{"compound": "non-crystalline InGaZnO₄ formed by cooling at 3 kelvin per picosecond", "system": "O atom (bonded to 3 In and 1 Zn; 3.02 Å from the defect) at interstitial H (charge -1; as H on metal; nearest metals In at 1.9 Å, In at 2.0 Å, Ga at 2.7 Å, Ga at 2.8 Å and Zn at 3.0 Å)", "method": "DFT (r2SCAN)", "remark": "such values missed their lab check; a learned potential made the glass; usually not the lowest form at this charge", "¹⁷O quadrupolar coupling constant C_Q [MHz]": -1.21, "EFG asymmetry parameter η": 0.14}